Calculated properties

(110)-oriented Mo surface carrying 50% of a monolayer of O in threefold hollows with 2×1 ordering, reaction N2H4 → NHNH2* + H* (dissociative adsorption), surface supercell of 1.12 nm²
functional: r2SCAN+rVV10
Bader charge of the reacting Mo atom at the transition state: 0.69 e
Bader charge of the reacting O atom at the transition state: -1.21 e
Bader charge of the reacting N atom at the transition state: -0.86 e
Bader charge of the reacting H atom at the transition state: 0.59 e